We ran r²SCANh on rhombohedral BC2N [R3m, No. 160] and found that its ΔH_f is -0.43 eV per atom.